LiAgCl2 [R-3m] (-3% uniaxial strain along [0001]) was studied in PBE0@PBE, where its calculated direct band gap equals 5.311 eV.